Computed values

crystal & functional & remark & diffusion activation energy Q, including any defect formation [eV] \\
\hline
In diffusion in bulk fcc Cu & r²SCAN & this method missed its lab check & 1.69 \\